Simulation summary

At the r2SCAN+U level, HgV2(P2O7)2 (P-1) shows an electrons per atom (filled shells, O 2p) of 5.0 and a band centre from the valence band top (filled shells, O 2p) of -4.85 eV.
At the r²SCAN level, Ni6RhGa (C2/m) shows an electrons per atom (filled shells, Ga 4p) of 2.7 and a band centre from the Fermi level (filled shells, Ga 4p) of -4.36 eV.
According to r²SCAN, Y2Ta4Zn3C3 (C2/c) has an electrons per atom (filled shells, Y 4d) of 2.3, a band centre from the Fermi level (filled shells, Y 4d) of -2.63 eV, an electrons per atom (filled shells, Ta 5d) of 4.0, a band centre from the Fermi level (filled shells, Ta 5d) of -2.97 eV, an electrons per atom (filled shells, Zn 3d) of 9.9 and a band centre from the Fermi level (filled shells, Zn 3d) of -7.11 eV.
According to r2SCAN+rVV10, HgC4N3H5Cl2 (P2_1/m) has an electrons per atom (filled shells, H 1s) of 0.6, a band centre from the valence band top (filled shells, H 1s) of -6.59 eV, an electrons per atom (filled shells, Cl 3p) of 5.6 and a band centre from the valence band top (filled shells, Cl 3p) of -2.02 eV.
At the r²SCAN level, MnCu6Ge2 (C2/m) shows an electrons per atom (filled shells, Mn 3d) of 5.6, a band centre from the Fermi level (filled shells, Mn 3d) of -3.18 eV, an electrons per atom (filled shells, Cu 3d) of 9.7, a band centre from the Fermi level (filled shells, Cu 3d) of -3.27 eV, an electrons per atom (filled shells, Ge 4s) of 1.6 and a band centre from the Fermi level (filled shells, Ge 4s) of -8.89 eV.
According to r2SCAN+rVV10, C3H10BaNO9P3 (P-1) has an electrons per atom (filled shells, Ba 5p) of 6.0, a band centre from the valence band top (filled shells, Ba 5p) of -9.42 eV, an electrons per atom (filled shells, C 2p) of 3.2, a band centre from the valence band top (filled shells, C 2p) of -4.40 eV, an electrons per atom (filled shells, P 3p) of 1.3 and a band centre from the valence band top (filled shells, P 3p) of -4.74 eV.
At the r2SCAN+rVV10 level, Na2LaBiSe4 (P2/m) shows an electrons per atom (filled shells, Se 4p) of 4.8 and a band centre from the valence band top (filled shells, Se 4p) of -1.54 eV.
According to r²SCAN, CaMnFeGe2 (I-4m2) has an electrons per atom (filled shells, Ge 4p) of 3.6 and a band centre from the Fermi level (filled shells, Ge 4p) of -2.96 eV.